crystal	symmetry	case	theory	result
wurtzite AlN	P6₃mc	pair made of an Al vacancy defect and a Si dopant on an Al site (Vac_{Al}–Si_{Al}), charge 0, spin 1, about C1 symmetry	PBEsol on HSE06 geometries	combined contribution of all aluminum atoms to the net spin magnetisation 0.05 electrons; combined contribution of all nitrogen atoms to the net spin magnetisation 1.95 electrons; combined contribution of all silicon atoms to the net spin magnetisation 0.00 electrons
alpha-Al₂O₃	-	Ta dopant on an Al site (Ta_{Al}), charge -1, spin 3/2, about C3 symmetry	DD-PBE0 on HSE06 geometries	combined contribution of all aluminum atoms to the net spin magnetisation 0.13 electrons; combined contribution of all oxygen atoms to the net spin magnetisation 0.80 electrons; combined contribution of all tantalum atoms to the net spin magnetisation 2.06 electrons